Simulation summary

## Ir(111) (clean), band of the umbrella of CH3 bonded to N (mixed with the antisymmetric deformation of CH3 bonded to Si; 2 modes per cell) at the reacting site before the step SiMe3* → SiMe2* + Me* (earlier: SiMe3(NMe2) dissociates at its bond to NMe2), 1.0 nm² cell
r²SCAN+rVV10 results
remark: such values missed their lab check in r2SCAN+rVV10
harmonic frequency ω of the band's lowest-frequency mode: 1409 1/cm
harmonic wavenumber of the highest mode in the band: 1439 1/cm

## β-Si3N4(10-10) functionalized with NH2 at 4.5/nm² and NH at 4.5/nm², band of the Si-N stretch of NH2 bonded to Si (mixed with the motion of the slab's own bonds; 6 modes per cell) at the reacting site before the step N-H* + HfCl4 → N-HfCl3* + HCl, 1.3 nm² cell
r²SCAN+rVV10 results
remark: such values missed their lab check in r2SCAN+rVV10
harmonic frequency ω of the band's lowest-frequency mode: 797 1/cm
harmonic wavenumber of the highest mode in the band: 865 1/cm
ν̃_harm (E ⊥ surface): 865 1/cm
harmonic frequency for in-plane polarization: 858 1/cm

## hydroxylated α-cristobalite SiO2(101) (single silanols, 4.9 OH/nm²), band of the rock of CH3 bonded to N (mixed with the antisymmetric deformation of CH3 bonded to N; the highest in wavenumber of 3 such; 2 modes per cell) at the reacting site after the step O-Mo(NMe2)3* → O-MoH(NMe2)2* + MeN=CH2 (earlier: Mo(NMe2)4 binds at O-H and loses NMe2 as HNMe2), 1.6 nm² cell
r²SCAN+rVV10 results
remark: such values missed their lab check in r2SCAN+rVV10; the product may have lower forms
harmonic frequency ω of the band's lowest-frequency mode: 1250 1/cm
harmonic wavenumber of the highest mode in the band: 1282 1/cm

## hydroxylated α-Al2O3(0001) (15.3 bridging OH/nm²), band of the Al-O stretch of OH bonded to two Al and Ru (2 modes per cell) at the reacting site after the step O-H* + Ru(EtCp)2 → O-Ru(EtCp)* + EtCpH, 1.4 nm² cell
r²SCAN+rVV10 results
remark: such values missed their lab check in r2SCAN+rVV10; the product may have lower forms; less sure, as it couples to atoms that were held
harmonic frequency ω of the band's lowest-frequency mode: 634 1/cm
harmonic wavenumber of the highest mode in the band: 663 1/cm
ν̃_harm (E ⊥ surface): 663 1/cm
harmonic frequency for in-plane polarization: 647 1/cm

## Ru(0001) (clean), band of the in-plane vibration of H bonded to three Ru (mixed with the up-and-down vibration of H bonded to three Ru; the higher in wavenumber of 2 such; 3 modes per cell) at the reacting site after the step SiH3* → SiH2* + H* (earlier: SiH4 dissociates at its bond to H), 1.0 nm² cell
r²SCAN+rVV10 results
remark: such values missed their lab check in r2SCAN+rVV10; other bonds also changed, which the equation doesn't show; the product may have lower forms
harmonic frequency ω of the band's lowest-frequency mode: 742 1/cm
harmonic wavenumber of the highest mode in the band: 765 1/cm

## Mo(110) with O occupying threefold hollows at half-monolayer coverage, (2×1), band of the antisymmetric deformation of CH3 bonded to Si (mixed with the antisymmetric deformation of CH3 bonded to N; umbrella of CH3 bonded to N; 7 modes per cell) at the reacting site after the step SiMe3(NMe2) → SiMe3* + NMe2*, 1.1 nm² cell
r²SCAN+rVV10 results
remark: such values missed their lab check in r2SCAN+rVV10; the product may have lower forms
harmonic frequency ω of the band's lowest-frequency mode: 1419 1/cm
harmonic wavenumber of the highest mode in the band: 1448 1/cm